r²SCAN+rVV10 run on monoclinic MnPtSe4 (C2/m, monoclinic), at 300 K finished: v_median of heat carriers along the axis of smallest κ = 0.61 km/s, median τ_ph (heat carriers, lowest-κ direction) = 29 ps
r²SCAN run on cubic Sc4Ir7Si6 (Im-3m, cubic) (remark: without LO-TO splitting) finished: highest optical phonon frequency at Γ = 399 1/cm
r²SCAN and r²SCAN+rVV10 run on tetragonal In2SiTe (I-42d, tetragonal) finished: refractive index for light polarized perpendicular to the c axis = 3.444, index of refraction for c-polarized light = 3.433
r²SCAN run on orthorhombic La3SiN4F (Pnma, orthorhombic), at 300 K finished: frequency ω at which the normalized cumulative κ_L reaches 50% = 52 1/cm, frequency ω at which the normalized cumulative κ_L reaches 90% = 260 1/cm